Simulation summary

crystal  system  functional  remark  result
Ta(NH)F₂* on the N-terminated ε-TaN(101̄1) surface  -  rev-vdW-DF2  -  net Bader charge of the adsorbate -0.59 e; adsorption-induced work function change at a coverage of one adsorbate per 1.12 nm² -0.20 eV; highest-frequency harmonic mode of the adsorbate 3289 cm⁻¹
Rh(acac)3 adsorbed on B-precovered Rh(111) (23.5 B/nm²)  1.57 nm² cell, acac: acetylacetonate  rev-vdW-DF2  the surface itself rearranges; the layer has a lower arrangement that the search missed; the search may have missed a lower arrangement of the layer  net Bader charge of the adsorbate 0.10 e; adsorption-induced work function change -1.68 eV; highest-frequency harmonic mode of the adsorbate 3113 cm⁻¹
SiH₄/Si(100)-(2×1)-Cl (one Cl bonded to each dimer atom)  coverage 0.85 per nm², intact  r2SCAN+rVV10  -  net Bader charge of the adsorbate 0.01 e; E_vac(after adsorption) − E_vac(before adsorption) 0.01 eV
Fe(CO)₅ adsorbed on the hydroxylated α-Al₂O₃ (0001) surface (15.3 bridging OH nm⁻²)  coverage 0.73 per nm², intact  r2SCAN+rVV10  -  net Bader charge of the adsorbate 0.00 e; E_vac(after adsorption) − E_vac(before adsorption) 0.19 eV
SiMeCl3 adsorbed on Ir(111), with a quarter layer of O in fcc hollows (2×2)  coverage 0.98 per nm², intact  r2SCAN+rVV10  at best metastable, as a reacted form is lower in r2SCAN+rVV10  net Bader charge of the adsorbate 0.09 e; work function change upon adsorption -0.65 eV
Al(CH₃)₃F adsorbed on the Ru(0001) surface  -  rev-vdW-DF2  a bond is so stretched that an adsorbate may be little more than its pieces; a pose with a barely broken bond is lower; some starts fell apart, so it may be short-lived  net Bader charge of the adsorbate -0.05 e; adsorption-induced work function change at a coverage of one adsorbate per 1.02 nm² -0.56 eV; highest-frequency harmonic mode of the adsorbate 3011 cm⁻¹
NH₂ adsorbed on IrAl(110) exposing both Al and Ir atoms  -  rev-vdW-DF2  -  net Bader charge of the adsorbate -0.59 e; adsorption-induced work function change at a coverage of one adsorbate per 1.02 nm² -0.45 eV; highest-frequency harmonic mode of the adsorbate 3437 cm⁻¹
H₂S adsorbed on the clean TiN(100) surface  coverage 0.86 per nm², intact  r2SCAN+rVV10  the program warned about an electronic state  net Bader charge of the adsorbate 0.00 e; work function change upon adsorption -0.23 eV